GeN4OSeSi3 (P1), P1 configuration, 42% heteroatomic pairs by DFT (PBEsol) => energy relative to the P1 order with 46% unlike pairs 34.78 meV/atom